DFT results

* cadmium/gallium antimonide (110) metal-semiconductor junction: r2SCAN with HSE06 band edges (remark: this method failed a lab check: a barrier's change between two contacts on one III–V crystal; this method failed a lab check: a barrier's change between two nitrides or other such compounds on Si or Ge) electron injection barrier 0.526 eV, hole injection barrier 0.0111 eV
* fluorite-type PtIn2(111) deposited on trigonal tin diselenide (0001): r2SCAN+rVV10 with HSE06 band edges (remark: this method failed a lab check: a barrier's change between two metals on one substrate) electron injection barrier 0.166 eV, hole injection barrier 1.10 eV
* tetragonal V8N(100) deposited on cubic germanium(100): r2SCAN+rVV10 with HSE06 band edges (remark: this method failed a lab check: a barrier's change between two metals on one substrate) electron injection barrier 0.612 eV, hole injection barrier 0.0585 eV
* bcc tantalum(110) deposited on monoclinic strontium germanate (11-1): r2SCAN+rVV10 with HSE06 band edges (remark: this method failed a lab check: a barrier's change between two metals on one substrate) electron injection barrier 0.460 eV, hole injection barrier 4.81 eV
* antifluorite diiridium phosphide (110) deposited on tetragonal lead titanate (100), lattice match 2: r2SCAN+rVV10 with HSE06 band edges (remark: this method failed a lab check: a barrier's change between two metals on one substrate) electron injection barrier 0.722 eV, hole injection barrier 2.14 eV
* hexagonal carbon(0001) deposited on emplectite BiCuS2(001): r2SCAN+rVV10 with HSE06 band edges (remark: this method failed a lab check: a barrier's change between two metals on one substrate) electron injection barrier -0.139 eV, hole injection barrier 1.34 eV
* Ir(001) on LaInO3(100) (orthorhombic perovskite structure): r2SCAN+rVV10 with HSE06 band edges electron injection barrier 1.70 eV
* tetragonal manganese aluminum (001) deposited on cubic zinc aluminate (110), lattice match 2: r2SCAN+rVV10 with HSE06 band edges (remark: this method failed a lab check: a barrier's change between two metals on one substrate) electron injection barrier 1.89 eV, hole injection barrier 4.15 eV
* Fm-3m Cu(111) on Fm-3m BaF2(110), fit 3: r2SCAN+rVV10 with HSE06 band edges (remark: this method failed a lab check: a barrier's change between two metals on one substrate) electron injection barrier 3.64 eV, hole injection barrier 5.19 eV
* rhombohedral nickel(II) sulfide (11-20) deposited on hexagonal tungsten diselenide (0001), lattice match 2: r2SCAN+rVV10 with HSE06 band edges (remark: this method failed a lab check: a barrier's change between two metals on one substrate) electron injection barrier 1.30 eV, hole injection barrier 0.118 eV
* titanium disilicide (001) [Cmcm] deposited on tetragonal cadmium silicon arsenide (110): r2SCAN+rVV10 with HSE06 band edges (remark: this method failed a lab check: a barrier's change between two metals on one substrate) electron injection barrier 0.531 eV, hole injection barrier 0.923 eV
* ZrN on AlSb(110): r2SCAN with HSE06 band edges (remark: this method failed a lab check: a barrier's change between two contacts on one III–V crystal; this method failed a lab check: a barrier's change between two nitrides or other such compounds on Si or Ge) electron injection barrier 0.767 eV, hole injection barrier 0.804 eV
* R-3c Zr3O(0001) on P-3m1 MgBr2(0001): r2SCAN+rVV10 with HSE06 band edges (remark: this method failed a lab check: a barrier's change between two metals on one substrate) electron injection barrier 0.743 eV, hole injection barrier 4.72 eV
* Pm-3m RuAl(100) on P63/mmc InSe(0001): r2SCAN+rVV10 with HSE06 band edges (remark: this method failed a lab check: a barrier's change between two metals on one substrate) electron injection barrier 0.542 eV, hole injection barrier 0.580 eV
* P6/mmm ScB2(10-11) on P3121 GaAsO4(01-12): r2SCAN+rVV10 with HSE06 band edges (remark: this method failed a lab check: a barrier's change between two metals on one substrate) electron injection barrier 0.923 eV, hole injection barrier 4.39 eV
* cubic nickel monoaluminide (110) deposited on rocksaline MgMoN2(0001), lattice match 2: r2SCAN+rVV10 with HSE06 band edges (remark: this method failed a lab check: a barrier's change between two metals on one substrate) electron injection barrier 1.52 eV, hole injection barrier -0.237 eV